{"formula": "Hg5Se4Te", "sg": "P3m1", "xc": "PET-OMAD-S (machine-learned potential)", "ΔHf [eV atom⁻¹]": -0.2}
{"formula": "FeZnPb2O6", "sg": "R3", "case": "uniaxially strained by +1.5% along [0001]", "xc": "PET-OMat-S (machine-learned potential)", "average volume per atom [Å3/atom]": 13}
{"formula": "magnesium metagermanate (MgGeO3)", "sg": "R32", "xc": "SevenNet-l3i5 (machine-learned potential)", "G_Hill [GPa]": 91.31, "VRH-averaged elastic modulus E [GPa]": 232.7, "elastic stiffness c11 [GPa]": 298.6, "elastic stiffness c12 [GPa]": 128.9, "elastic stiffness c13 [GPa]": 91.55, "elastic stiffness c33 [GPa]": 324.2}
{"formula": "W2Ir3Ru3", "sg": "P-3m1", "xc": "HSE12s+SOC", "theoretical band gap [eV]": 0.0}